First-principles data

Crystal & Space group & System & Functional & Nuclear quadrupole coupling constant (NQCC) of gallium-69 [MHz] & Site spin magnetisation (Voronoi-cell integration) [electrons] \\
\hline
wurtzite gallium nitride & P6$_{3}$mc & defect pair of a vacancy on the gallium sublattice and the hydrogen interstitial, charge 0, spin 1, about Cs symmetry, nucleus: Ga with 4 N at 1.88 to 1.99 Å, 3.29 Å from the atom with the most spin, mean of 2 alike & DD-PBE0 on HSE06 geometries & -21.4 & -0.002 \\